monoclinic Mg5P8 (space group C2/m) by r2SCAN meta-GGA => shear modulus 48.5 GPa, Young's modulus E 117 GPa, Poisson ratio 0.21, density 2.57 g/cm3, bulk modulus 66.9 GPa, elastic anisotropy index Aᵁ 0.05
rhombohedral HgCdTeSe (space group R3m) by r²SCAN+rVV10 => shear modulus 13.3 GPa, Young's modulus E 36.5 GPa, Poisson ratio 0.37, density 6.83 g/cm3, bulk modulus 47.5 GPa, elastic anisotropy index Aᵁ 1.4
rhombohedral Cu3Al2 (space group R-3m) by r2SCAN meta-GGA => shear modulus 50.2 GPa, Young's modulus E 135 GPa, Poisson ratio 0.34, density 6.45 g/cm3, bulk modulus 142 GPa, elastic anisotropy index Aᵁ 12; vs measured: Cu3Al2 (δ): Young's modulus 174.4 GPa (indentation modulus, assumed Poisson ratio 0.30, diffusion couple layer, Berkovich nanoindentation), density 6.25 g/cm³
monoclinic Ba6PtO5 (space group C2/m) by r2SCAN meta-GGA => shear modulus 27.7 GPa, Young's modulus E 72.6 GPa, Poisson ratio 0.31, density 6.59 g/cm3, bulk modulus 64.4 GPa, elastic anisotropy index Aᵁ 0.24
cubic LaB6 (space group Pm-3m) by r2SCAN meta-GGA => shear modulus 140 GPa, Young's modulus E 334 GPa, Poisson ratio 0.19, density 4.72 g/cm3, bulk modulus 181 GPa, elastic anisotropy index Aᵁ 0.97; vs measured: Young's modulus 393 GPa, Poisson's ratio 0.2, density 4.73 g/cm³, bulk modulus 163.2 GPa (single crystal, 300 K, from measured elastic constants, sound velocity)
cubic PtRh5Te8 (space group F-43m) by r2SCAN meta-GGA => shear modulus 22.7 GPa, Young's modulus E 63.3 GPa, Poisson ratio 0.40, density 8.61 g/cm3, bulk modulus 103 GPa, elastic anisotropy index Aᵁ 0.68
hexagonal CaZnOS (space group P63mc) by r2SCAN meta-GGA => shear modulus 37.8 GPa, Young's modulus E 97.6 GPa, Poisson ratio 0.29, density 3.69 g/cm3, bulk modulus 77.7 GPa, elastic anisotropy index Aᵁ 0.06; vs measured: density 3.66 g/cm³ (hexagonal, calculated from lattice parameters)
Y12Ni6Pb (space group Im-3) by r2SCAN meta-GGA => shear modulus 29.3 GPa, Young's modulus E 75.5 GPa, Poisson ratio 0.29, density 5.82 g/cm3, bulk modulus 59.6 GPa, elastic anisotropy index Aᵁ 0.03
monoclinic Cs4IrO4 (space group C2/m) by r2SCAN meta-GGA => shear modulus 12.2 GPa, Young's modulus E 31.9 GPa, Poisson ratio 0.31, density 5.85 g/cm3, bulk modulus 24.8 GPa, elastic anisotropy index Aᵁ 1.0
tetragonal VIr4Ga3 (space group I4/mmm) by r2SCAN meta-GGA => shear modulus 91.9 GPa, Young's modulus E 246 GPa, Poisson ratio 0.34, density 15.4 g/cm3, bulk modulus 253 GPa, elastic anisotropy index Aᵁ 0.59
L10 NiPt by r2SCAN meta-GGA => shear modulus 100 GPa, Young's modulus E 263 GPa, Poisson ratio 0.31, density 16.1 g/cm3, bulk modulus 234 GPa, elastic anisotropy index Aᵁ 0.53
cubic ScNi4Ga (space group F-43m) by r2SCAN meta-GGA => shear modulus 61.9 GPa, Young's modulus E 166 GPa, Poisson ratio 0.34, density 7.71 g/cm3, bulk modulus 171 GPa, elastic anisotropy index Aᵁ 0.27
orthorhombic ScFeB4 (space group Pbam) by r2SCAN meta-GGA => shear modulus 207 GPa, Young's modulus E 483 GPa, Poisson ratio 0.17, density 4.66 g/cm3, bulk modulus 239 GPa, elastic anisotropy index Aᵁ 0.11
monoclinic Ba3Bi2S7 (space group C2/m) by r²SCAN+rVV10 => shear modulus 20.2 GPa, Young's modulus E 51.1 GPa, Poisson ratio 0.26, density 5.05 g/cm3, bulk modulus 36.0 GPa, elastic anisotropy index Aᵁ 0.35
trigonal SrIrSbO6 (space group P-31c) by r2SCAN meta-GGA => shear modulus 43.7 GPa, Young's modulus E 115 GPa, Poisson ratio 0.31, density 6.40 g/cm3, bulk modulus 90.1 GPa, elastic anisotropy index Aᵁ 1.1
monoclinic Y2PdZn2 (space group C2/m) by r2SCAN meta-GGA => shear modulus 21.1 GPa, Young's modulus E 58.2 GPa, Poisson ratio 0.38, density 6.51 g/cm3, bulk modulus 78.1 GPa, elastic anisotropy index Aᵁ 1.2